{"compound": "silicon-I", "system": "hydrogen–carbon complex (H_i–C_Si), charge 0, spin 1/2, about C3v symmetry, nucleus: Si with 4 Si at 2.35 to 2.36 Å, 5.68 Å from the atom with the most spin, mean of 3 alike", "method": "r²SCAN on HSE06 geometries", "remark": "the isotropic part lacks core polarization", "isotropic ²⁹Si hyperfine coupling a [MHz]": -25.5, "axial ²⁹Si hyperfine coupling b (A∥ = a + 2b) [MHz]": -2.36}
{"compound": "4H-silicon carbide", "system": "fluorine–carbon complex (F_i–C_i), 4H polytype, charge -2, spin 1/2, about Cs symmetry, nucleus: Si with 5 C at 1.86 to 1.95 Å, 1.87 Å from the atom with the most spin", "method": "r²SCAN on HSE06 geometries", "remark": "the isotropic part lacks core polarization", "isotropic ²⁹Si hyperfine coupling a [MHz]": 22.3, "axial ²⁹Si hyperfine coupling b (A∥ = a + 2b) [MHz]": 0.32}